Simulation summary

Compound & Space group & System & Theory & Remark & Formation energy [eV] \\
\hline
TiZr₄C₅ & R3̄m, rhombohedral & neutral nitrogen at an interstitial site, 30-atom cell, from the pure elements & r2SCAN+SOC & doubtful: it includes the strain energy of another functional's geometry & 2.1 \\
Sn₄AgPt₃Sr₂ & P4̄m2, tetragonal & neutral silver-on-platinum antisite (4-fold site), 30-atom cell, from the pure elements & r2SCAN+D3(BJ) & - & 0.9 \\
MoNa₂F₆ & P3̄1m, trigonal & neutral native fluorine interstitial, 27-atom cell, from the pure elements & DFT-PBEsol & - & -2.5 \\
MoMgF₆ & R3̄, rhombohedral & neutral missing magnesium atom, 32-atom cell, from the pure elements & DFT-PBEsol & doubtful & 4.8 \\